{"compound": "Ga4InNAs4(11-20) surface", "space_group": "R3m, No. 160", "system": "film thickness 5.9 Å", "method": "HSE06 hybrid DFT", "ionization potential (IP) [eV]": 5.6}
{"compound": "CuCaAs", "space_group": "P31m, No. 157", "system": "nickel-for-copper substitution, on 1 of 9 sublattice sites", "method": "HSE06 hybrid DFT", "remark": "doubtful: it includes the strain energy of another functional's geometry", "substitution energy [eV]": -0.1}
{"compound": "Sn4CuAuNi2", "space_group": "P-3m1, No. 164", "system": "zinc-for-tin substitution (next to 3 Cu and 3 Ni), on 1 of 16 sublattice sites", "method": "r²SCAN+SOC", "remark": "doubtful: it includes the strain energy of another functional's geometry", "substitution energy [eV]": 0.6}
{"compound": "Ga4In2Te3Se3", "space_group": "Cm, No. 8", "method": "rev-vdW-DF2", "ΔE_f [eV per atom]": -0.4}
{"compound": "In5Zr4Sc(110) surface", "space_group": "P4/mmm, No. 123", "system": "film thickness 8.8 Å", "method": "DFT-LDA", "mean density of states in a window of roughly ±0.2 eV centred on E_F [states/eV per atom]": 1.037}
{"compound": "NbTa4Ti2(010) surface", "space_group": "P-1, No. 2", "system": "film thickness 12.2 Å", "method": "HSE12s", "remark": "doubtful: it includes the strain energy of another functional's geometry", "surface energy [J/m²]": 2.6}
{"compound": "NbLaSi3", "space_group": "P6_3/mmc, No. 194", "system": "neutral missing niobium atom, 30-site supercell", "method": "HISS+SOC", "mean density of states in a window of roughly ±0.4 eV centred on E_F [states/eV per atom]": 0.316}
{"compound": "Sc2Te3", "space_group": "C2/m, No. 12", "method": "DFT (PBEsol)", "mean density of states in a window of roughly ±0.4 eV centred on E_F [states/eV per atom]": 0.142}
{"compound": "CuNi2Zr(100) surface", "space_group": "I4/mmm, No. 139", "system": "film thickness 7.6 Å", "method": "r2SCAN meta-GGA", "surface energy [J/m²]": 2.2}
{"compound": "LiNbO3-type ZnSnO3", "space_group": "R3c", "system": "Na substituting for Sn, 25% Na", "method": "r2SCAN meta-GGA", "cell parameter a [Å]": 5.252, "lattice constant c [Å]": 14.21, "average distance from the dopant site to its 6 nearest neighbors [Å]": 2.295, "per-atom volume change ΔV/V_0 [%]": 0.664}
{"compound": "CoPd", "space_group": "P-3m1", "system": "(10-10) surface, 6.8 Å film", "method": "MEAM (force field)", "surface energy [J/m²]": 1.9}
{"compound": "Mo3W2Ta", "space_group": "P4/mmm, No. 123", "system": "neutral tungsten antisite on the tantalum site, 24-site supercell", "method": "HSE06 hybrid DFT", "mean density of states in a window of roughly ±0.4 eV centred on E_F [states/eV per atom]": 0.389}